Computed values

DFT-r2SCAN predicts that cubic CoSi2 (cobalt silicide) in Fm-3m (CaF2-type, under pure shear stress on (110) along [001]) has a strain normal to the plane (at 1.4% shear strain) of 0.0 %, a strain normal to the plane (at 3.5% shear strain) of 0.2 %, a strain normal to the plane (at 7% shear strain) of 0.9 % and a strain normal to the plane (at 10.5% shear strain) of 1.7 %.

r2SCAN on r2SCAN+rVV10 geometries predicts that intact adsorbed (1,3-cyclohexadiene)(methylcyclopentadienyl)iridium on Ir(111) slab with a p(2×2) array of O adatoms in threefold fcc positions (¼ monolayer) (adsorbed at an areal density of 0.98/nm²) (remark: partly dissociated, with a bond stretched by over 18%; a bond of the surface opens) has a work function with the adsorbate of 4.00 eV.

DFT-r2SCAN predicts that C_{i}–Au_{Si} in diamond cubic Si in Fd-3m (M_tot = 0 μ_B at q = -1, M_tot = 1 μ_B at q = -2) (remark: the same atoms are lower as another defect; the spin is unsure; may be a broken-symmetry spin state; one charge would lose its carrier to a band; such values missed their lab check) has a relaxation energy (charge -1, from the geometry of charge -2) of 0.07 eV, a Huang Rhys factor (charge -1, from the geometry of charge -2) of 3.3, an effective phonon energy (charge -1, along the -1/-2 configuration coordinate) of 21 meV, a relaxation energy (charge -2, from the geometry of charge -1) of 0.05 eV, a Huang Rhys factor (charge -2, from the geometry of charge -1) of 2.7 and an effective phonon energy (charge -2, along the -1/-2 configuration coordinate) of 20 meV.

rev-vdW-DF2 gives the surface reaction CHCHCH* → C2H2* + CH* on C54 TiSi2(131) (Si/Ti termination, a < b < c setting) (remark: this method missed its lab check; a much lower path may exist) an activation barrier from the adsorbed reactant of 1.26 eV.

DFT-HSE06 predicts that a Ti_{i} center in argutite (GeO2) (in the most stable geometry along its diffusion pathway) (remark: not checked against measurements) has a relaxation volume (charge +2, Fermi level at the valence band top) of 26.9 Å³ and a relaxation volume (charge +2, Fermi level at the conduction band bottom) of 43.8 Å³.

rev-vdW-DF2 predicts that phosphorus outdiffusion at the palladium (111) surface (1.7 × 10¹⁴ P atoms/cm², migration from the most favorable site 2.15–4.3 Å deep to the most favorable one no deeper than 2.15 Å) (remark: not checked against measurements) has an overall barrier (without zero-point energy) of 2.30 eV, a zero-point correction to the barrier of -0.01 eV and a rate prefactor (300 °C) of 5.8e+12 s⁻¹.

r2SCAN with a full core hole gives an O atom (neighbours Ga at 1.88 Å (which has 4 O), In at 2.06 Å (5 O), In at 2.30 Å (6 O); 2.24 Å from the defect) at an O vacancy (charge +2; the missing O was bonded to 2 In and 1 Ga; nearest metals Ga at 2.0 Å, In at 2.2 Å, In at 2.5 Å, Ga at 3.3 Å and Zn at 3.6 Å) in amorphous phase of In-Ga-Zn-O with 2:1:2 cation stoichiometry (remark: such values missed their lab check; a learned potential made the glass; includes a lasting rearrangement of the glass) a shift of the onset of the O K-edge absorption (relative to the same atom without the defect) of -0.55 eV and a shift of the centroid of the O K-edge absorption (relative to the same atom without the defect) of 0.17 eV.

LAK on r2SCAN geometries gives an In atom (bonded to 5 O; 3.02 Å from the defect) at interstitial H (charge -1; as H on metal; nearest metals Zn at 1.7 Å, In at 2.1 Å, In at 2.2 Å, In at 3.0 Å and In at 3.0 Å) in amorphous In-Zn oxide (In:Zn = 2:1) (remark: such values missed their lab check, which had only other elements; a learned potential made the glass; usually not the lowest form at this charge) a quadrupole coupling C_Q of ¹¹⁵In of 109 MHz.

HISS gives O added to a threefold-coordinated C atom (bonded to three Si) near the interface of SiO2 with the polar surfaces of 4H-SiC (1.0 Å into the 4H-SiC from its (000-1) carbon-face interface with SiO2 (interface 2)) (remark: one site in one model; a lower structure may be missing; the passivant also bonds to other atoms; the same calculation in HSE06 missed its lab check) a transition level above valence band of 4H-SiC (0/-1) of 2.03 eV.

DFT-r2SCAN gives a Be_{i} center in wurtzite GaN in P63mc (charge +2, C3v symmetry, local vibrational mode: the highest of 3, 2-fold degenerate) a share of the mode's kinetic energy (on the defect's Be) of 0.63, a share of the mode's kinetic energy (on an N 1.68 Å from the defect's Be, the highest in share of 3 such) of 0.08, a share of the mode's kinetic energy (on an N 1.68 Å from the defect's Be, the 2nd highest in share of 3 such) of 0.07 and a share of the mode's kinetic energy (on an N 1.68 Å from the defect's Be, the 3rd highest in share of 3 such) of 0.07.

transition-state theory on HSE06-D3(BJ)//r2SCAN+rVV10 predicts that the etch step (*Ge)(*GeH)GeF2 + HF(g) → (*GeH)GeF3 + *GeH (HF breaking the Ge-Ge back bond; once the site has reacted with 1 HF) on H-terminated Ge(110) (one H per surface Ge atom) (in-plane cell area of 1.36 nm²) (remark: r2SCAN+rVV10 missed its lab check on barriers; a higher saddle may lie on the way) has a log10 of the rate of crossing the barrier in s⁻¹ (from the gas at 1 Torr, per free site, 25 °C) of -18.6, a log10 of the rate of crossing the barrier in s⁻¹ (from the gas at 1 Torr, per free site, 250 °C) of -9.4, a log10 of the rate of crossing the barrier in s⁻¹ (from the gas at 1 Torr, per free site, 600 °C) of -4.5, a log10 of the rate constant of crossing the barrier in s⁻¹ (from the adsorbed state, 25 °C) of -14.6, a log10 of the rate constant of crossing the barrier in s⁻¹ (from the adsorbed state, 250 °C) of -3.2 and a log10 of the rate constant of crossing the barrier in s⁻¹ (from the adsorbed state, 600 °C) of 2.8.

HSE06 ΔSCF on r2SCAN geometries predicts that a Ga atom (with a share of the trapped electrons; neighbours O at 1.86, 1.93 and 2.14 Å; nearest metal Zn at 2.33 Å; 1.82 Å from the defect) at an O vacancy holding one H (charge -1; as H on metal; the missing O was bonded to 1 In, 1 Ga and 2 Zn; nearest metals Ga at 1.8 Å, Zn at 1.8 Å, In at 2.4 Å, Zn at 2.4 Å and Ga at 2.6 Å) in amorphous phase of In-Ga-Zn-O with 3:2:1 cation stoichiometry (remark: not checked against measurements; a learned potential made the glass; it may ionize in a larger cell; metals trap two of the electrons, and in HSE06 such forms are almost never as stable as charge +1; without the cell's charged background, about 0.2 eV higher per unit of positive charge) has a core-level Ga 2p binding-energy shift (relative to its element's mean in the defect-free film) of -0.76 eV.

r2SCAN+rVV10 gives ZrO2 (polar orthorhombic, No. 29) doped with Sr and Mo on 6.25% and 6.25% of the cation sites respectively (no applied stress, one quasirandom Zr28Sr2Mo2O64 supercell, single-domain homogeneous reversal by way of the T phase (P4_2/nmc)) (remark: this method missed its lab check; the path passes a structure below both polar states; probably an upper bound; real films switch at far lower fields) an intrinsic coercive field from the path's steepest slope (forward) of 8.9 MV/cm and an intrinsic coercive field from the path's steepest slope (backward) of 9.6 MV/cm.

DFT-PBEsol predicts that the band of the Si-O stretch of O bonded to Hf and Si (mixed with the Hf-O stretch of O bonded to Hf and Si; one mode per cell) at the reacting site before the step O-HfCl3* + NH3 → O-HfCl2(NH2)* + HCl (earlier: HfCl4 binds at O-H and loses Cl as HCl) on α-cristobalite SiO2(101) surface with 4.9 single silanol groups per nm² (simulation cell of 1.6 nm²) (remark: not checked against measurements; rough, from few k-points) has an infrared intensity (per cell, summed over both in-plane directions) of 210 km/mol.

r2SCAN+rVV10 predicts that Mn on 1L 1T-ZrS2 (one adsorbed atom) (remark: may depend on the cell and k-mesh) has a distance to the nearest S atom (at its lowest site) of 2.27 Å, a height above the clean surface's outermost atom (at its lowest site) of 0.79 Å, a Bader charge (at its lowest site) of 1.03 e and a magnitude of its Hirshfeld spin moment (at its lowest site) of 4.00 μB.

DFT-r2SCAN predicts that Be migration by the interstitial mechanism in MoN in Pnma (axes b < c < a) (remark: not checked against measurements; the perfect host can distort, which makes this less sure) has a migration barrier (within the (100) plane) of 3.38 eV, a upper bound on the migration barrier (in all three dimensions) of 3.47 eV and a solution energy at the highest saddle (against bulk Be) of 5.39 eV.

DFT-r2SCAN predicts that an O atom (bonded to 2 Ga and 1 Zn; to 2 Ga and 2 Zn without the defect; 3.10 Å from the defect) at interstitial H (charge -1; as H on metal; nearest metals Zn at 1.7 Å, Ga at 1.7 Å, Ga at 3.2 Å, Ga at 3.3 Å and Ga at 3.4 Å) in amorphous Ga-Zn-O with Ga:Zn = 2:1 (remark: not checked against measurements; a learned potential made the glass; usually not the lowest form at this charge; includes a lasting rearrangement of the glass; without the cell's charged background, about 0.2 eV higher per unit of positive charge; with the core hole its sign may differ) has an initial-state O 1s binding-energy shift (relative to its element's mean in the defect-free film) of 0.08 eV and an initial-state O 1s binding-energy shift (relative to the same atom without the defect) of -0.42 eV.

HSE06 ΔSCF on r2SCAN+rVV10 geometries gives a surface Si atom (bonded to 3 C, and to C of the adsorbate; 0.1 Å below the adsorbate-free surface's top heavy atom; Si-C 1.82 to 1.92 Å, Si-adsorbate C 1.91 Å) beside intact adsorbed aniline on bare 4H-SiC(11-20) (adsorbed at an areal density of 0.93/nm²) a core-level Si 2p3/2 binding energy (from the vacuum level of the adsorbate-free surface, calibrated to one measured line) of 105.34 eV and a core-level Si 2p3/2 binding-energy shift (relative to the substrate's own line) of -0.22 eV.

r2SCAN ΔSCF predicts that a Zn atom (neighbours O at 1.92, 1.98 and 2.01 Å; H at 1.75 Å; nearest metal Zn at 2.68 Å; 1.75 Å from the defect) at an O vacancy holding one H (charge -1; as H on metal; the missing O was bonded to 1 In and 3 Zn; nearest metals Zn at 2.0 Å, Zn at 2.2 Å, In at 2.2 Å, Zn at 2.4 Å and Zn at 3.2 Å) in amorphous phase of In-Ga-Zn-O with 2:1:3 cation stoichiometry (remark: not checked against measurements; a learned potential made the glass; it may ionize in a larger cell; metals trap two of the electrons, and in HSE06 such forms are almost never as stable as charge +1; without the cell's charged background, about 0.2 eV higher per unit of positive charge) has a core-level Zn 2p binding-energy shift (relative to its element's mean in the defect-free film) of 0.01 eV.

DFT-HSE06 predicts that vanadium in an interstitial position in zinc blende SiGe in F-43m (ordered-alloy host, q=+1, S=2, approximate Td point symmetry) (remark: the ground state is unsure; a mean over unlike nuclei or directions) has a net spin on all the Ge atoms of 0.58 electrons, a net spin on all the Si atoms of 0.48 electrons and a net spin on all the V atoms of 2.94 electrons.

LC-ωPBE-D3(BJ)/SMD//B3LYP-D4 with no outer waters predicts that the aqueous conversion of [TiO(C2H3NO2)(OH)2]²⁻ (distorted square pyramidal, singlet, ligand bound by 1 O on N and 1 carbonyl O) to [Ti(C2H3NO2)(OH)4]²⁻ (octahedral, singlet, ligand bound by 1 O on N and 1 carbonyl O) (balanced by liquid water; ligand, in any protonation state: acetohydroxamate) (remark: not checked against measurements) has a standard Gibbs energy change at 25 °C of 21.2 kJ/mol.

HISS predicts that interstitial O near the interface of amorphous SiO2 on monolayer MoS2 (0.1 Å into the monolayer MoS2 from interface 1, bonded to 1 S at charge 0, bonded to 1 S at charge -2, Fermi level at the VBM of monolayer MoS2, against O2 molecules) (remark: one site in one model; not checked against measurements) has a formation energy (charge 0) of -0.58 eV.

PW6B95-D3(BJ)//ωB97X-D3(BJ) predicts that the addition VOCl3(g) + CH3OH(g) → V(CH3O)(OH)Cl3(g) (remark: not checked against measurements) has a reaction enthalpy at 298 K of 34.1 kJ/mol.

DFT-HSE06 gives Zn on In's site next to Zn on In's site in bixbyite In2O3 in Ia-3 (charge -1, spin 1/2, on the In site with 6 O at a mean 2.18 Å and the In site with 6 O at a mean 2.19 Å, about C1 symmetry, nucleus: In with 6 O at 2.13 to 2.25 Å, 2.25 Å from the atom with the most spin) (remark: this charge is never the stable one; the isotropic part lacks core polarization) a principal ¹¹⁵In hyperfine value (smallest in size) of -89.8 MHz, a principal ¹¹⁵In hyperfine value (middle in size) of -91.2 MHz and a principal ¹¹⁵In hyperfine value (largest in size) of -93.2 MHz.